DFT results

Crystal; System; Theory; Remark; Length of the newly formed Si–H bond in the product [Å]
Si(111), with one F on each top Si atom; "etch step (*Si)SiF3 + H2O(g) → *SiH + SiF3(OH)(g) (H2O breaking the last Si-Si back bond; once the site has reacted with 2 F2), 1.15 nm² cell"; r2SCAN+rVV10; "an adsorbed atom starts beneath the surface; may include the relief of strain in an etched pit; other bonds change too"; 1.47